Simulation summary

Task: estimate the r²SCAN result for an O atom (bonded to 1 In, 1 Ga and 2 Zn; 3.08 Å from the defect) at an O vacancy with one H 2.7 Å away (charge -1; as H on metal; the missing O was bonded to 1 In and 3 Zn; the metals nearest to the vacant site are Zn at 1.6 Å, Zn at 1.8 Å, In at 2.0 Å, Zn at 2.2 Å and Zn at 3.1 Å) in amorphous 5:1:6 indium-gallium-zinc oxide (remark: not checked against measurements; a learned potential made the glass; it may ionize in a larger cell; metals trap two of the electrons, and in HSE06 such forms are almost never as stable as charge +1; without the cell's charged background, about 0.2 eV higher per unit of positive charge; with the core hole its sign may differ).
Answer: initial-state chemical shift of the O 1s binding energy from its mean in the defect-free film -0.09 eV and O 1s binding energy shift without final-state effects, relative to the same atom in the absence of the defect -0.29 eV

Q: What does transition-state theory with Eckart tunneling on PW6B95-D3(BJ)//ωB97X-D3(BJ) give for the gas-phase protolysis Ru(CH2CHCH2)2(cod) + N2H4 → Ru(CH2CHCH2)(NH2NH)(cod) + CH3CHCH2 (cod: 1,5-cyclooctadiene) (remark: the same calculation in ωB97M-V missed its lab check on rates; a far lower saddle may exist)?
A: The log₁₀ of the rate coefficient in cm³ molecule⁻¹ s⁻¹ at 100 °C in the high-pressure limit is -27.9, the log₁₀ of the rate coefficient in cm³ molecule⁻¹ s⁻¹ at 200 °C in the high-pressure limit is -25.1, the log₁₀ of the rate coefficient in cm³ molecule⁻¹ s⁻¹ at 300 °C in the high-pressure limit is -23.3 and the log₁₀ of the rate coefficient in cm³ molecule⁻¹ s⁻¹ at 400 °C in the high-pressure limit is -21.9.

Task: estimate the binary-encounter-Bethe (BEB) theory on G0W0 levels//ωB97X-D3(BJ) result for gaseous O2 (name: oxygen) (remark: not checked against measurements).
Answer: 200 eV total electron ionisation (EI) cross-section 2.59 Å², 500 eV total electron ionisation (EI) cross-section 1.69 Å² and 1000 eV total electron ionisation (EI) cross-section 1.07 Å²

Task: estimate the GGA-PBEsol result for diffusion of the interstitial B along the coincidence interface of C54 TiSi2(001) with Si-terminated 3C-SiC(111) (matched at 3:7 surface cells, rotated by 10.7°, SiC strained by 1.6% and 1%, with a the shortest axis and c the longest) (remark: the same calculation in r2SCAN missed its lab check; an idealized interface).
Answer: ΔE<sub>seg</sub> (reference: same defect in bulk TiSi<sub>2</sub>, negative = segregation favored) -0.39 eV

Task: estimate the LAK on r2SCAN geometries result for an O atom (bonded to 1 In, 1 Ga and 1 Zn; 3.28 Å from the defect) at an O vacancy holding one H (charge +1; as H on metal; the missing O was bonded to 2 In and 2 Ga; nearest metals Ga at 1.9 Å, In at 2.3 Å, Ga at 2.5 Å, In at 2.8 Å and Ga at 3.6 Å) in amorphous 2:3:1 indium-gallium-zinc oxide (remark: such values missed their lab check; a learned potential made the glass).
Answer: ¹⁷O quadrupolar coupling constant C_Q 3.29 MHz

Q: What does r2SCAN on HSE06 geometries give for Re on Si's site in alpha-quartz SiO2 [P3221] (charge +1, spin 1, about C2 symmetry, nucleus: Si with 4 O at 1.60 to 1.66 Å, 3.21 Å from the atom with the most spin, mean of 2 alike)?
A: The site spin magnetisation (Voronoi-cell integration) is 0.009 electrons.

Q: What does r2SCAN molecular dynamics give for the recoil ejection of Br from the surface of Br/Ru(0001) at a coverage of 1.3 atoms/nm² (PKA: outermost Br with 3 Br–Ru bonds to the surface, direction: outward normal, cell: 0.76 nm², temperature: 0 K) (remark: this method missed its lab check on differences between elements' cohesive energies)?
A: The threshold recoil energy is 3.80 eV and the E<sub>th</sub>(recoil)/E<sub>removal</sub>(frozen atoms) is 1.02.

Q: What does HSE06-D3(BJ)//r2SCAN+rVV10 give for the etch step (*N)2(*NH)SiCl + HF(g) + H2O(g) → (*N)2SiClF + *NH2 + H2O(g) (HF breaking the Si-N back bond (to *NH), with H2O as the proton's relay) on Cl/NH-terminated β-Si<sub>3</sub>N<sub>4</sub>(0001) (6.0 Cl/nm², 6.0 NH/nm²) (A<sub>cell</sub> = 1.50 nm²) (remark: one edge is a state of the slab's back)?
A: The calculated E<sub>gap</sub> (thin slab, incl. surface states, before reaction) is 4.97 eV, the vacuum-referenced highest occupied eigenvalue of the slab prior to the step is -7.06 eV and the vacuum-referenced lowest unoccupied eigenvalue of the slab prior to the step is -2.09 eV.

Task: estimate the r2SCAN on r2SCAN+rVV10 geometries result for a C atom (in a molecule with no bond to the surface; bonded to H, 2 C and Ru; C-C 1.41 to 1.42 Å, C-Ru 2.25 Å; one of 6 alike) of intact adsorbed (benzene)(1,3-cyclohexadiene)ruthenium on amorphous Al2O3 with 7.2 OH per nm² (coverage 0.90 per nm²) (remark: one small patch, and a learned potential made the glass; the surface is metastable, as it has a lower form).
Answer: ground-state Bader charge of C -0.12 e, net Bader charge of the core-ionized carbon atom, core-hole charge included -1.26 e, increase in the adsorbate's Bader electron population with the core hole (an overestimate of the charge transfer) 0.06 and range of initial-state C 1s core-level shifts among like atoms (max − min) 0.19 eV

Q: What does binary-encounter-Bethe (BEB) theory on G0W0 levels//ωB97X-D3(BJ) give for gaseous InMe2(iBu) (name: isobutyldimethylindium) (remark: not checked against measurements)?
A: The position of the maximum in the electron ionisation cross-section is 72 eV.

Q: What does RPBE//r2SCAN+rVV10 give for the removal of one surface atom as CBr2(g) on diamond(100)-(2×1), with one H on each dimer atom, after replacing 4.0 H per nm² by Br (1.01 nm² cell) (remark: not checked against measurements; an upper bound)?
A: The energy of removal at the most favourable site found, using surface ligands where any are needed is 8.19 eV.

Q: What does r2SCAN on r2SCAN+rVV10 geometries give for the reaction Si-N + HCl → Si-Cl + H-N of one molecule with one Si-N bond in a-Si<sub>4</sub>O<sub>5</sub>N<sub>2</sub> (N bound to 3 Si is displaced from Si with 2 O and 2 N ligands, at a single representative 1.73 Å bond forming Si–N–Si angles of 107° and 129°) (remark: barely checked against measurements; a learned potential made the glass; probably about 0.2 eV too low, to judge by coupled cluster on molecules; the attacked bond doesn't fully break)?
A: The ΔE‡ (relative to the separated gas molecule and glass) is 1.67 eV and the barrier to reaction from the molecule's energetically most favourable state beside the bond is 1.87 eV.

Task: estimate the r2SCAN+rVV10//rev-vdW-DF2 result for SiH<sub>3</sub>Cl* → SiH<sub>2</sub>Cl* + H* on O-precovered, Si-terminated tetragonal WSi<sub>2</sub>(112) (12.9 O/nm²) (slab cell with a surface area of 1.24 nm²) (remark: the same calculation in rev-vdW-DF2 missed its lab check on clean surfaces' barriers; the surface itself rearranges; may include a further rebuilding of the surface; it binds differently on the clean surface; the clean surface's value is doubtful).
Answer: change in apparent activation energy relative to the clean surface, both measured from the gas phase 0.72 eV

Q: What does r²SCAN give for a Zn atom (bonded to 4 O; to 5 O without the defect; 2.93 Å from the defect) at an O vacancy (charge +2; the missing O was bonded to 2 In and 1 Ga; nearest metals Ga at 1.3 Å, In at 2.4 Å, In at 2.5 Å, Zn at 2.9 Å and In at 3.3 Å) in amorphous In-Ga-Zn oxide (In:Ga:Zn = 10:1:1) (remark: not checked against measurements; a learned potential made the glass; includes a lasting rearrangement of the glass; without the cell's charged background, about 0.2 eV higher per unit of positive charge; with the core hole its sign may differ)?
A: The initial-state chemical shift of the Zn 1s binding energy from its mean in the defect-free film is -0.43 eV and the Zn 1s binding energy shift without final-state effects, relative to the same atom in the absence of the defect is 0.05 eV.

Q: What does ωB97X-D3(BJ) give for the transition state of the gas-phase protolysis Rh(C2H4)2(acac) + HBr → Rh(C2H4)2Br + Hacac (singlet path; Hacac: acetylacetone (enol), acac: acetylacetonate)?
A: The magnitude of the imaginary wavenumber is 516 cm⁻¹ and the sum of Hirshfeld atomic charges Σq over the fragment from reactant 1 is 0.25 e.

Task: estimate the optB88-vdW on rev-vdW-DF2 geometries result for an ordered monolayer of the amine C18H39N (R-NH2 → RNH2*, R = octadecyl) on (0001) face of bare rhenium (4.36 molecules per square nanometre, with 2 in the computational cell) (remark: not checked against measurements; noisy by about 0.05 eV).
Answer: work function of the bare surface 5.26 eV

Task: estimate the harmonic transition-state theory on r2SCAN+rVV10//rev-vdW-DF2 result for the reaction SiN(C(CH3)(NCH3))(CH3)* → Me-amd* + Si* on Co(0001) (Me-amd: N,N'-dimethylacetamidinate) (remark: the same calculation in rev-vdW-DF2 missed its lab check on barriers).
Answer: log10 of the rate constant of the forward reaction in s⁻¹ at 200 °C 6.7, log10 of the rate constant of the forward reaction in s⁻¹ at 300 °C 7.7, log10 of the rate constant of the forward reaction in s⁻¹ at 400 °C 8.4 and log10 of the reverse rate coefficient in s⁻¹ per surface site at 300 °C, for unit coverages of the reacting species 10.0

Q: What does finite-field PBEsol give for those unreacted Si-H bonds that were held in place (9 per cell) around the step SiH2CH3* → SiH* + CH4(g) (at two bonded surface atoms (Si-SiH2CH3 and Si-H)) on otherwise H-saturated Si(110) surface (1.3 nm² per periodic cell) (remark: not checked against measurements; each bond is taken as a local mode)?
A: The total integrated IR intensity of their stretching bands before the step (out-of-plane polarization) is 56 km/mol.

Task: estimate the r2SCAN molecular dynamics result for the recoil ejection of F from the surface of hydroxylated monoclinic HfO2(001), with 7.6 bridging OH per nm², then modified (OH replaced by F: 0.9 per nm²) (9.518 eV F recoil perpendicular to and away from the surface, site 0.60 Å below the outermost atom, 2 F–Hf surface bonds, cell area 1.06 nm², 0 K, one run) (remark: the fragment may still share charge with the slab where its flight was stopped).
Answer: restoring force on F at 48.25 fs 0.63 eV/Å and restoring force on F at 57.25 fs 0.32 eV/Å

Task: estimate the r2SCAN+rVV10 result for the ligand transfer F* + B(CH3)3 → CH3* + BF(CH3)2, which hands CH3 to a top Zr atom (originally bonded to 6 F) on ZrF<sub>4</sub>(100) in the β phase (1.54 nm² slab cell) (remark: this method missed its lab check on barriers; a lower path may exist).
Answer: activation energy E<sub>a</sub>, referenced to the adsorbed state 0.44 eV, transition state energy with respect to the separated reactants 0.10 eV, reverse barrier from the adsorbed products 0.21 eV and overall barrier including desorption (largest rise from any state to a later one) 1.11 eV

Task: estimate the harmonic transition-state theory on optB88-vdW//rev-vdW-DF2 result for the reaction CH2CH(CH)O* → CHCH(CH)O* + H* on Rh(100) (remark: the same calculation in rev-vdW-DF2 missed its lab check on barriers).
Answer: log10 of the rate constant of the forward reaction in s⁻¹ at 200 °C 6.6, log10 of the rate constant of the forward reaction in s⁻¹ at 300 °C 7.8, log10 of the rate constant of the forward reaction in s⁻¹ at 400 °C 8.6 and log10 of the reverse rate coefficient in s⁻¹ per surface site at 300 °C, for unit coverages of the reacting species 8.0

Q: What does HSE06 on r2SCAN+rVV10 geometries give for the antipolar Pbca phase of ZrO<sub>2</sub> with La substituted on 12.5% of the cation sites and 3.12% of the O sites vacant for charge compensation (Zr<sub>28</sub>La<sub>4</sub>O<sub>62</sub> SQS supercell, one configuration, matched to the polar phase's (001) plane at +2% biaxial strain, own lowest-energy orientation) (remark: not checked against measurements; the polar phase is strongly distorted)?
A: The E<sub>HOMO</sub> − E<sub>HOMO</sub>(polar Pca2_1 film), anion-aligned is -0.07 eV and the ΔE<sub>CBM</sub> vs polar Pca21 film (anion alignment) is -0.03 eV.

Q: What does optB88-vdW on rev-vdW-DF2 geometries give for an ordered monolayer of the thiol C11H25NS (R-SH → RS* + ½ H2, R = 11-aminoundecyl) on (100) face of bare copper (4.51 molecules per square nanometre, with 2 in the computational cell) (remark: not checked against measurements; without the metal adatoms that real thiolates bind)?
A: The ΔE<sub>rxn</sub> per molecule (vs uncoated surface + gas, negative if favourable) is -2.72 eV.

Q: What does r2SCAN+rVV10 give for a surface Cu atom (bonded to O, and to N of the adsorbate; 0.6 Å below the adsorbate-free surface's top heavy atom) beside intact adsorbed aniline on Cu<sub>2</sub>O(111) (clean surface) (surface concentration Γ = 0.81 nm⁻²) (remark: another termination may be more stable; the surface is metastable, as it has a lower form; includes a rearrangement of the slab)?
A: The r(Cu-O) is 1.85 Å and the surface–adsorbate Cu–N bond length is 1.94 Å.